Task: estimate the G₀W₀@HSE06 result for inverse spinel FeGa2O4 (space group Imma) (start: HSE06).
Answer: band gap by G0W0 from HSE06 1.80 eV, least direct gap within one spin by G0W0 from HSE06 1.80 eV, splitting of the conduction edge between the spins by G0W0 from HSE06 0.00 eV and splitting of the valence edge between the spins by G0W0 from HSE06 0.00 eV